Relaxed structures from a DFT study of Be on Si's site at the 90° Shockley partial in Si (Fd-3m)

They can include metastable forms and reference structures, such as a clean host or a free molecule. Learned potentials proposed many of the starting structures, and made any amorphous part.

The defect in the dipole's cell (BeSi575, charge -2), relaxed in r2SCAN:
576
Lattice="18.8602 -18.9094 0.0129 21.0645 18.9094 -0.0214 0 0 15.3992" pbc="T T T"
Si 19.636 -16.151 0.018
Si 21.824 -15.35 0.019
Si 15.066 -13.009 0.015
Si 21.736 -12.992 0.013
Si 17.286 -12.207 0.016
Si 23.92 -12.161 0.012
Si 10.548 -9.876 0.017
Si 17.261 -9.841 0.012
Si 23.899 -9.82 0.008
Si 19.486 -9.053 0.011
Si 19.522 -6.692 0.011
Si 26.134 -6.696 -0.001
Si 8.257 -5.886 0.01
Si 15.069 -5.898 0.005
Si 21.75 -5.9 0.008
Si 28.34 -5.916 0.021
Si 28.444 -3.577 0.029
Si 34.782 -3.606 -0.002
Si 15.17 -3.531 0.004
Si 21.862 -3.541 0.008
Si 3.675 -2.758 0.02
Si 17.444 -2.757 0.004
Si 24.098 -2.752 0.001
Si 17.742 -0.406 0.013
Si 1.077 0.394 0.029
Si 19.982 0.397 -0.005
Si 20.264 2.747 0.006
Si 34.002 2.68 0.017
Si 7.339 2.791 0.001
Si 13.744 2.895 0.016
Si 29.351 3.413 0.036
Si 22.515 3.54 0.006
Si 36.206 3.534 0.004
Si 15.954 3.607 0.006
Si 29.362 5.81 0.022
Si 16.014 5.943 0.009
Si 22.619 5.9 0.004
Si 31.607 6.631 0
Si 18.225 6.713 0.003
Si 24.865 6.673 0.007
Si 24.892 9.041 0.003
Si 11.643 9.068 -0.01
Si 18.244 9.06 0.005
Si 13.847 9.839 0.025
Si 27.128 9.825 0.014
Si 20.453 9.851 -0.001
Si 20.415 12.207 -0.003
Si 27.1 12.201 0.001
Si 16.008 12.966 -0.007
Si 22.625 12.995 -0.005
Si 22.53 15.355 -0.007
Si 18.087 16.142 -0.01
Si 30.601 -2.694 0.134
Si 3.343 -0.398 0.08
Si 7.629 0.428 0.071
Si 13.816 12.172 0.059
Si 13.349 0.613 0.263
Be 31.141 -0.59 0.668
Si 11.135 0.617 1.254
Si 33.212 -0.562 1.686
Si 11.72 -3.426 1.805
Si 10.578 2.868 1.759
Si 16.316 -16.152 1.94
Si 18.516 -15.349 1.943
Si 18.42 -12.991 1.938
Si 25.024 -12.958 1.922
Si 13.89 -12.264 1.937
Si 20.627 -12.199 1.936
Si 13.891 -9.87 1.929
Si 20.598 -9.842 1.933
Si 27.189 -9.815 1.905
Si 16.13 -9.066 1.939
Si 29.405 -9.085 1.925
Si 9.43 -9.047 1.942
Si 22.806 -9.04 1.933
Si 29.405 -6.766 1.928
Si 16.168 -6.688 1.94
Si 22.84 -6.689 1.932
Si 9.434 -6.641 1.93
Si 18.415 -5.908 1.937
Si 25.055 -5.903 1.923
Si 11.686 -5.826 1.869
Si 25.162 -3.551 1.925
Si 4.83 -3.535 1.949
Si 18.523 -3.543 1.94
Si 20.775 -2.752 1.929
Si 27.377 -2.775 1.939
Si 33.727 -2.84 1.937
Si 14.058 -2.702 1.908
Si 21.055 -0.399 1.913
Si 27.675 -0.418 1.893
Si 23.329 0.385 1.863
Si 37.698 0.396 1.914
Si 23.629 2.736 1.918
Si 4.073 2.76 1.933
Si 16.968 2.756 1.936
Si 32.714 3.365 1.929
Si 19.195 3.546 1.932
Si 25.925 3.48 1.912
Si 6.225 3.608 1.905
Si 12.712 3.732 1.921
Si 32.717 5.78 1.921
Si 19.297 5.902 1.928
Si 25.992 5.859 1.92
Si 12.734 6.04 1.93
Si 14.949 6.744 1.934
Si 21.522 6.697 1.927
Si 8.341 6.771 1.861
Si 28.266 9.021 1.938
Si 14.95 9.072 1.944
Si 21.553 9.057 1.926
Si 23.779 9.845 1.925
Si 17.149 9.856 1.928
Si 17.106 12.2 1.925
Si 23.751 12.21 1.923
Si 19.301 12.994 1.922
Si 25.976 13.007 1.926
Si 19.199 15.345 1.913
Si 21.388 16.143 1.916
Si 21.072 18.503 1.925
Si 31.587 -5.969 2.015
Si 31.553 -3.641 2.035
Si 7.054 -2.707 1.956
Si 14.531 -0.373 2.009
Si 4.476 0.413 2
Si 16.749 0.401 1.96
Si 30.375 2.601 2.027
Si 28.255 6.621 1.959
Si 6.79 -0.34 2.106
Si 29.916 0.265 2.26
Si 11.234 -0.342 3.462
Si 34.256 0.316 3.647
Si 9.468 3.685 3.694
Si 26.091 -9.064 3.838
Si 12.774 -9.036 3.846
Si 26.099 -6.736 3.848
Si 12.792 -6.636 3.824
Si 28.312 -6.028 3.849
Si 24.085 -2.758 3.844
Si 10.658 -2.649 3.753
Si 24.306 -0.403 3.827
Si 36.561 -0.412 3.794
Si 1.098 0.402 3.845
Si 26.526 0.359 3.762
Si 33.983 2.684 3.822
Si 13.686 2.784 3.827
Si 22.528 3.536 3.843
Si 36.201 3.525 3.835
Si 22.63 5.901 3.846
Si 9.45 6.01 3.763
Si 24.878 6.678 3.841
Si 18.233 9.042 3.849
Si 24.909 9.056 3.844
Si 20.406 12.197 3.846
Si 27.143 12.25 3.846
Si 22.615 12.985 3.846
Si 22.513 15.343 3.84
Si 18.096 16.148 3.839
Si 19.643 -16.147 3.868
Si 21.828 -15.343 3.87
Si 15.061 -13.018 3.857
Si 21.733 -12.992 3.861
Si 17.284 -12.217 3.86
Si 23.925 -12.193 3.856
Si 10.546 -9.879 3.863
Si 17.262 -9.852 3.858
Si 23.892 -9.849 3.854
Si 19.487 -9.061 3.857
Si 19.524 -6.701 3.856
Si 15.054 -5.872 3.863
Si 21.748 -5.903 3.854
Si 8.32 -5.806 3.863
Si 28.338 -3.72 3.854
Si 34.801 -3.604 3.866
Si 15.129 -3.494 3.869
Si 21.858 -3.548 3.85
Si 8.308 -3.39 3.854
Si 3.65 -2.767 3.864
Si 17.424 -2.743 3.865
Si 3.331 -0.406 3.87
Si 17.727 -0.393 3.92
Si 13.431 0.426 3.9
Si 19.999 0.395 3.871
Si 20.276 2.748 3.854
Si 26.996 2.687 3.873
Si 7.294 2.893 3.856
Si 15.902 3.556 3.856
Si 29.354 5.81 3.917
Si 15.992 5.908 3.858
Si 31.606 6.626 3.851
Si 18.208 6.691 3.852
Si 11.642 6.778 3.851
Si 11.638 9.098 3.856
Si 13.854 9.828 3.875
Si 20.442 9.84 3.851
Si 27.149 9.857 3.854
Si 13.832 12.152 3.897
Si 16.013 12.965 3.862
Si 30.472 -2.853 4.003
Si 29.331 3.41 3.961
Si 7.703 0.603 4.123
Si 29.905 -0.597 4.497
Si 9.907 0.608 5.123
Si 27.704 -0.607 5.521
Si 10.445 2.852 5.627
Si 11.71 -3.436 5.738
Si 33.419 -0.422 5.699
Si 37.699 0.392 5.707
Si 8.356 6.752 5.713
Si 21.103 18.511 5.747
Si 16.296 -16.158 5.786
Si 18.503 -15.36 5.792
Si 18.411 -13 5.789
Si 25.023 -12.943 5.795
Si 13.936 -12.213 5.782
Si 20.619 -12.208 5.788
Si 20.588 -9.852 5.785
Si 13.913 -9.836 5.77
Si 27.196 -9.824 5.758
Si 9.428 -9.052 5.789
Si 16.148 -9.051 5.781
Si 22.795 -9.058 5.779
Si 29.401 -9.058 5.792
Si 16.181 -6.683 5.777
Si 22.82 -6.712 5.781
Si 29.398 -6.735 5.798
Si 9.432 -6.65 5.785
Si 31.603 -5.991 5.837
Si 18.426 -5.906 5.78
Si 25.031 -5.939 5.773
Si 11.68 -5.834 5.763
Si 4.814 -3.552 5.78
Si 25.098 -3.604 5.776
Si 18.536 -3.547 5.778
Si 27.306 -2.89 5.763
Si 20.787 -2.751 5.777
Si 33.702 -2.789 5.779
Si 7.024 -2.71 5.771
Si 14.018 -2.696 5.817
Si 21.066 -0.401 5.791
Si 4.317 0.407 5.821
Si 16.591 0.407 5.844
Si 23.305 0.4 5.771
Si 16.956 2.75 5.783
Si 4.077 2.772 5.782
Si 23.604 2.751 5.779
Si 19.191 3.539 5.775
Si 25.88 3.52 5.773
Si 32.858 3.496 5.78
Si 6.234 3.631 5.8
Si 12.659 3.586 5.753
Si 12.703 5.931 5.761
Si 19.295 5.899 5.776
Si 25.973 5.888 5.778
Si 32.781 5.87 5.773
Si 14.915 6.7 5.783
Si 21.524 6.687 5.772
Si 28.229 6.663 5.807
Si 14.933 9.04 5.796
Si 21.552 9.049 5.772
Si 28.255 9.047 5.788
Si 17.142 9.82 5.777
Si 23.779 9.832 5.771
Si 17.113 12.162 5.77
Si 23.746 12.198 5.768
Si 19.3 12.989 5.771
Si 25.968 12.993 5.769
Si 19.208 15.347 5.763
Si 21.397 16.146 5.768
Si 31.572 -3.667 5.881
Si 6.525 -0.374 5.882
Si 14.267 -0.334 5.946
Si 30.633 2.669 5.878
Si 31.224 0.358 6.165
Si 9.814 -0.373 7.309
Si 26.776 0.326 7.533
Si 10.407 -2.682 7.596
Si 24.454 -0.408 7.64
Si 34.509 0.364 7.601
Si 9.464 3.677 7.586
Si 9.442 6 7.64
Si 19.639 -16.15 7.718
Si 21.826 -15.348 7.719
Si 15.068 -13.002 7.714
Si 21.737 -12.991 7.713
Si 17.289 -12.205 7.716
Si 23.922 -12.16 7.711
Si 10.547 -9.871 7.716
Si 17.261 -9.839 7.712
Si 23.9 -9.818 7.707
Si 12.783 -9.056 7.697
Si 19.487 -9.053 7.711
Si 26.108 -9.034 7.684
Si 12.813 -6.67 7.674
Si 19.521 -6.692 7.711
Si 26.131 -6.694 7.699
Si 8.257 -5.885 7.709
Si 15.069 -5.898 7.704
Si 21.749 -5.901 7.707
Si 28.343 -5.925 7.72
Si 28.388 -3.58 7.727
Si 34.799 -3.627 7.684
Si 8.183 -3.511 7.698
Si 15.17 -3.531 7.703
Si 21.857 -3.541 7.708
Si 3.676 -2.758 7.72
Si 17.444 -2.756 7.704
Si 24.092 -2.752 7.699
Si 17.74 -0.406 7.713
Si 36.722 -0.409 7.665
Si 1.084 0.396 7.732
Si 19.978 0.397 7.695
Si 20.261 2.748 7.705
Si 27.025 2.688 7.664
Si 34.01 2.7 7.713
Si 7.339 2.791 7.7
Si 13.745 2.895 7.715
Si 29.337 3.424 7.738
Si 22.512 3.541 7.704
Si 36.22 3.542 7.705
Si 15.954 3.606 7.706
Si 29.359 5.823 7.718
Si 16.015 5.941 7.707
Si 22.617 5.901 7.703
Si 31.608 6.636 7.698
Si 11.646 6.744 7.681
Si 18.226 6.712 7.703
Si 24.863 6.675 7.705
Si 24.891 9.043 7.702
Si 11.643 9.067 7.689
Si 18.245 9.058 7.705
Si 13.848 9.832 7.723
Si 20.454 9.85 7.698
Si 27.126 9.829 7.713
Si 20.416 12.206 7.696
Si 27.099 12.204 7.701
Si 16.018 12.947 7.689
Si 22.627 12.994 7.695
Si 22.531 15.354 7.693
Si 18.099 16.135 7.689
Si 3.348 -0.398 7.782
Si 7.629 0.428 7.77
Si 13.822 12.165 7.754
Si 30.605 -2.852 7.852
Si 13.35 0.612 7.962
Si 31.138 -0.606 8.357
Si 11.135 0.616 8.954
Si 33.339 -0.603 9.371
Si 11.72 -3.426 9.505
Si 10.578 2.868 9.459
Si 16.319 -16.15 9.644
Si 18.52 -15.348 9.644
Si 18.42 -12.991 9.638
Si 25.024 -12.958 9.622
Si 13.893 -12.261 9.638
Si 20.628 -12.199 9.636
Si 13.891 -9.868 9.63
Si 20.598 -9.842 9.632
Si 27.188 -9.816 9.606
Si 16.13 -9.065 9.639
Si 29.406 -9.089 9.625
Si 9.43 -9.046 9.643
Si 22.806 -9.041 9.634
Si 29.401 -6.769 9.633
Si 16.167 -6.688 9.64
Si 22.838 -6.69 9.631
Si 9.434 -6.64 9.63
Si 18.414 -5.908 9.637
Si 25.053 -5.906 9.625
Si 11.686 -5.826 9.569
Si 25.147 -3.553 9.626
Si 4.83 -3.535 9.649
Si 18.521 -3.543 9.64
Si 33.746 -2.895 9.633
Si 20.773 -2.752 9.63
Si 14.058 -2.701 9.608
Si 21.048 -0.399 9.614
Si 27.615 -0.426 9.58
Si 23.32 0.388 9.565
Si 37.704 0.398 9.619
Si 23.623 2.738 9.617
Si 4.075 2.761 9.633
Si 16.968 2.756 9.636
Si 32.729 3.375 9.633
Si 19.195 3.546 9.633
Si 25.918 3.485 9.614
Si 6.226 3.608 9.604
Si 12.712 3.731 9.62
Si 32.717 5.792 9.621
Si 19.297 5.902 9.629
Si 25.989 5.863 9.619
Si 12.735 6.039 9.629
Si 14.95 6.741 9.633
Si 21.522 6.697 9.628
Si 8.342 6.77 9.561
Si 28.264 9.027 9.635
Si 14.952 9.068 9.643
Si 21.553 9.057 9.627
Si 23.779 9.844 9.626
Si 17.151 9.852 9.629
Si 17.11 12.196 9.63
Si 23.751 12.21 9.624
Si 19.304 12.991 9.623
Si 25.975 13.008 9.627
Si 19.202 15.342 9.617
Si 21.39 16.143 9.616
Si 21.077 18.503 9.626
Si 31.594 -6.003 9.719
Si 27.364 -2.783 9.658
Si 7.055 -2.707 9.656
Si 14.53 -0.373 9.709
Si 4.48 0.414 9.701
Si 16.748 0.401 9.661
Si 30.378 2.64 9.727
Si 28.251 6.628 9.657
Si 31.569 -3.678 9.795
Si 6.792 -0.34 9.806
Si 29.813 0.328 10.029
Si 11.233 -0.342 11.162
Si 34.238 0.322 11.405
Si 9.468 3.685 11.394
Si 26.091 -9.064 11.538
Si 12.774 -9.036 11.547
Si 26.098 -6.736 11.55
Si 12.791 -6.636 11.524
Si 24.083 -2.758 11.55
Si 10.658 -2.649 11.453
Si 24.302 -0.403 11.524
Si 36.555 -0.415 11.488
Si 1.1 0.403 11.547
Si 26.522 0.364 11.479
Si 33.978 2.69 11.535
Si 13.685 2.784 11.527
Si 22.528 3.537 11.545
Si 36.2 3.523 11.537
Si 22.63 5.902 11.547
Si 9.45 6.01 11.463
Si 24.878 6.679 11.544
Si 24.909 9.056 11.545
Si 20.406 12.197 11.55
Si 27.143 12.249 11.546
Si 22.615 12.985 11.546
Si 22.513 15.342 11.542
Si 18.097 16.147 11.541
Si 19.644 -16.148 11.569
Si 21.83 -15.343 11.569
Si 15.059 -13.018 11.559
Si 21.733 -12.992 11.562
Si 17.283 -12.218 11.561
Si 23.925 -12.193 11.556
Si 10.546 -9.879 11.563
Si 17.261 -9.852 11.559
Si 23.892 -9.849 11.555
Si 19.486 -9.062 11.557
Si 19.523 -6.701 11.556
Si 28.312 -6.029 11.555
Si 15.054 -5.872 11.563
Si 21.747 -5.904 11.555
Si 8.32 -5.807 11.564
Si 28.34 -3.72 11.567
Si 34.801 -3.602 11.596
Si 15.129 -3.494 11.569
Si 21.856 -3.548 11.551
Si 8.309 -3.391 11.554
Si 3.65 -2.767 11.564
Si 17.423 -2.743 11.566
Si 3.332 -0.406 11.569
Si 17.726 -0.393 11.622
Si 13.43 0.426 11.6
Si 19.999 0.395 11.574
Si 20.275 2.748 11.555
Si 26.991 2.695 11.574
Si 7.295 2.893 11.556
Si 15.902 3.556 11.557
Si 29.351 5.815 11.61
Si 15.992 5.909 11.559
Si 31.606 6.625 11.557
Si 18.207 6.692 11.553
Si 11.642 6.776 11.55
Si 18.233 9.043 11.552
Si 11.638 9.096 11.558
Si 13.856 9.821 11.575
Si 20.442 9.84 11.552
Si 27.149 9.857 11.554
Si 13.836 12.142 11.611
Si 16.013 12.965 11.564
Si 30.475 -2.859 11.737
Si 29.329 3.421 11.68
Si 7.703 0.602 11.823
Si 29.941 -0.594 12.247
Si 9.907 0.608 12.824
Si 27.714 -0.618 13.22
Si 10.445 2.852 13.327
Si 11.71 -3.436 13.438
Si 33.357 -0.416 13.434
Si 37.687 0.391 13.409
Si 8.355 6.75 13.413
Si 21.094 18.511 13.442
Si 16.292 -16.16 13.488
Si 18.5 -15.362 13.491
Si 18.41 -13.002 13.489
Si 25.022 -12.944 13.495
Si 13.932 -12.216 13.484
Si 20.618 -12.21 13.488
Si 20.587 -9.853 13.485
Si 13.913 -9.838 13.47
Si 27.195 -9.826 13.459
Si 9.428 -9.053 13.49
Si 16.148 -9.051 13.481
Si 22.795 -9.059 13.479
Si 29.399 -9.059 13.492
Si 9.432 -6.651 13.485
Si 16.181 -6.683 13.477
Si 22.821 -6.712 13.481
Si 29.398 -6.739 13.504
Si 31.599 -5.988 13.539
Si 18.426 -5.906 13.48
Si 25.031 -5.94 13.476
Si 11.68 -5.834 13.463
Si 4.814 -3.553 13.48
Si 25.103 -3.604 13.478
Si 18.537 -3.547 13.479
Si 27.315 -2.899 13.483
Si 20.788 -2.751 13.479
Si 33.676 -2.778 13.491
Si 7.024 -2.71 13.47
Si 14.018 -2.696 13.517
Si 21.073 -0.401 13.491
Si 4.316 0.406 13.521
Si 16.591 0.407 13.545
Si 23.315 0.399 13.478
Si 23.607 2.75 13.48
Si 4.077 2.772 13.482
Si 16.956 2.75 13.484
Si 19.192 3.539 13.476
Si 25.883 3.518 13.483
Si 32.84 3.484 13.49
Si 6.234 3.63 13.499
Si 12.658 3.586 13.453
Si 12.703 5.932 13.461
Si 19.295 5.899 13.476
Si 25.975 5.886 13.479
Si 32.779 5.86 13.476
Si 14.915 6.701 13.484
Si 21.524 6.687 13.473
Si 28.232 6.657 13.511
Si 14.933 9.041 13.5
Si 21.553 9.049 13.473
Si 28.257 9.043 13.486
Si 17.14 9.826 13.478
Si 23.78 9.832 13.472
Si 17.109 12.169 13.479
Si 23.746 12.198 13.468
Si 19.297 12.992 13.472
Si 25.969 12.992 13.47
Si 19.204 15.349 13.47
Si 21.395 16.147 13.467
Si 31.552 -3.671 13.631
Si 6.525 -0.375 13.582
Si 14.267 -0.334 13.646
Si 30.628 2.629 13.569
Si 31.171 0.327 13.998
Si 9.813 -0.373 15.009
Si 26.806 0.317 15.247
Si 10.407 -2.682 15.295
Si 24.477 -0.41 15.343
Si 34.477 0.341 15.338
Si 9.463 3.678 15.286
Si 9.442 6.001 15.34
Si 12.782 -9.058 15.397
Si 26.105 -9.035 15.384
Si 12.813 -6.671 15.374
Si 8.183 -3.512 15.398
Si 36.698 -0.404 15.362
Si 27.04 2.681 15.365
Si 11.646 6.746 15.381
